Simulation summary

Within DFT (PBE), SnSi7C8 (P3m1) (-3% strain applied along the [11-20] axis) is found to have an E_strain of 13.65 meV atom⁻¹ and a uniaxial stress σ (positive in tension) of -13.23 GPa.